Computed values

We ran LAK on r²SCAN geometries on an O atom (neighbours Ga at 1.85 Å (which has 4 O), Zn at 1.94 Å (4 O), Zn at 1.94 Å (4 O), Zn at 2.32 Å (3 O); 2.58 Å from the defect) at an O vacancy holding one H (charge -1; as H on metal; the missing O was bonded to 1 Ga and 2 Zn; nearest metals Zn at 1.5 Å, Ga at 1.6 Å, Zn at 1.9 Å, Ga at 3.2 Å and Zn at 3.2 Å) in amorphous Ga-Zn-O with Ga:Zn = 1:2 (remark: such values missed their lab check; a learned potential made the glass; metals trap two of the electrons, and in HSE06 such forms are almost never as stable as charge +1) and found that its quadrupole coupling C_Q of ¹⁷O is 3.52 MHz and its field-gradient asymmetry η is 0.54.

When the reaction Mg-O + HF → Mg-F + H-O of one molecule with one Mg-O bond in MgAl2O4 glass (at one 2.2 Å bond picked as typical, with the attacked Mg bonded to 5 O, and the leaving O to 2 Al and 2 Mg at angles of 90°, 95° and 106° to the bond, in the product) is calculated with r²SCAN+rVV10 (remark: a learned potential made the glass; other bonds change too; the molecule falls apart with no barrier), the Bader charge of the attacked Mg is 1.69 e, the Bader charge of the leaving O is -1.49 e, the Bader charge of the molecule's F is -0.91 e and the Bader charge of the transferred H is 0.62 e.

We ran HSE06 on r²SCAN geometries on an O atom (bonded to 1 Ga and 3 Zn; 3.14 Å from the defect) at an O vacancy holding two H (charge +2; as one H on metal and a hydroxyl; the missing O was bonded to 2 Ga and 1 Zn; nearest metals Ga at 1.8 Å, Zn at 2.2 Å, Ga at 2.9 Å, Zn at 3.1 Å and Ga at 3.2 Å) in amorphous Ga-Zn oxide (Ga:Zn = 1:1) (remark: such values missed their lab check; a learned potential made the glass; the sign means little, as η is near 1) and found that its quadrupole coupling C_Q of ¹⁷O is 2.00 MHz.

When a C-on-Si antisite defect neighboring Si-site Al in 4H-SiC (P6_3mc) (4H polytype, charge 0, spin 1/2, on the quasi-cubic site of Si and the quasi-cubic site of Si, about C1 symmetry, nucleus: Al with 4 C at 1.95 to 2.16 Å, part of the defect, 2.16 Å from the atom with the most spin) is calculated with PBEsol on HSE06 geometries, the quadrupole coupling eQVzz/h of ²⁷Al is 10.6 MHz and the net spin on the atom (in its Voronoi cell) is 0.032 electrons.

We ran r²SCAN+rVV10 on the band of the Si-O stretch of OH bonded to Si (mixed with the motion of the slab's own bonds; the lower in wavenumber of 2 such; one mode per cell) at the reacting site after the step O-SiMe3* + AlMe2(OiPr) → O-AlMe(OiPr)* + SiMe4 (earlier: SiMe3(NMe2) binds at O-H and loses NMe2 as HNMe2) on OH-terminated α-cristobalite SiO2(101) with 4.9 single Si-OH groups per nm² (1.6 nm² cell) (remark: such values missed their lab check in r2SCAN+rVV10; the product may have lower forms) and found that its harmonic wavenumber is 917 cm-1 and its harmonic wavenumber with D in place of H is 924 cm-1.

We ran DD-RSH-CAM + a hydrogenic model with r²SCAN's band mass on Al-site Mg in ordered Ga0.75Al0.25P (P-43m) (an ordered alloy) (remark: this method missed its lab check) and found that its transition level above valence band (0/-1) is 0.08 eV and its transition level below conduction band (0/-1) is 2.30 eV.

When the Mo recoil in MoS2 (2H polytype, bonded to 6 S, 150-atom cell at 0 K, at r2SCAN+rVV10's lattice, kicked along [-1 0.52 0.48 0.11], 36° from pointing at a bonded neighbour, on a line that passes 0.9 Å from the Mo atom 3.0 Å ahead) is calculated with r²SCAN molecular dynamics (remark: not checked against measurements; from the kinematics of one head-on collision with a free atom), the minimum Xe ion energy to give the threshold recoil (for any lasting damage) is 31.9 eV and the minimum electron energy to give the threshold recoil (for any lasting damage) is 774 keV.

We ran r²SCAN+rVV10 on an orthorhombic (Pca2_1) Hf0.5Zr0.5O2(001) ferroelectric capacitor with W(110) electrodes at zero bias (8 cation planes thick, ordered alloy, bcc W strained to fit the film, abrupt single-domain model, polarization counted from cubic fluorite, with Ru in place of the metal of the electrode's first plane at its top interface, polarized away from the top interface) (remark: the same calculation in HSE06 missed its lab check) and found that its electron barrier (interface that the polarization points away from) is 1.96 eV, its electron barrier (interface that the polarization points toward) is 2.04 eV, its hole barrier (interface that the polarization points away from) is 2.65 eV and its hole barrier (interface that the polarization points toward) is 2.56 eV.

When heavily titanium-doped GaN (P63mc, 2.78% of the gallium replaced, 1.2×10²¹ dopant atoms/cm³) (periodic array of neutral dopants, at the undoped r2SCAN lattice, site symmetry m, no spin-orbit coupling) is calculated with LAK on r²SCAN geometries (remark: not checked against measurements; another form is close in energy, and other methods may prefer it; dopant states pin the Fermi level, so the carrier count is an estimate), the Fermi level above the conduction band edge (undoped host with as many electrons in rigid bands) is 0.285 eV and the density of states at the Fermi level (undoped host with as many electrons in rigid bands) is 4.3e+20 per eV per cm³.

We ran HSE06 on r²SCAN+rVV10 geometries on Pca2_1 HfO2:(Y,Ti) with 12.5% Y and 6.25% Ti on the cation sublattice and 3.12% charge-compensating V_O on the O sublattice (stress-free, one quasi-random Hf26Y4Ti2O62 cell, lowest unconstrained path found for polarization reversal in 32 formula units) (remark: the polar phase is strongly distorted) and found that its theoretical band gap (at the transition state) is 4.67 eV.

We ran harmonic transition-state theory on optB88-vdW//rev-vdW-DF2 on the reaction NiCl2* + H* → NiCl* + HCl* on Ni-terminated δ-Ni2Si(100) (axes b < a < c) precovered with 11.5 H per nm² (1.05 nm² cell) (remark: the same calculation in rev-vdW-DF2 missed its lab check on clean surfaces' barriers; an adsorbed state may be short-lived; the layer rearranges into a higher form than its reference, and a lower one may exist; the path's real top is probably higher; only an estimate, as no saddle converged) and found that its log10 of the backward rate constant in s⁻¹ (300 °C, per site at unit coverages) is 5.5.

When the formation of Al(CH3)2* and Cl* from Al(CH3)2Cl* on the Al/Sc-terminated Al3Sc(111) slab with I preadsorbed at an areal density of 5.2 nm⁻² (1.16 nm² cell) is calculated with RPBE//rev-vdW-DF2 (remark: the saddle has no imaginary mode on a rigid slab; any barrier to entering the layer is left out), the energy of the transition state relative to the gas-phase reactant is 0.53 eV.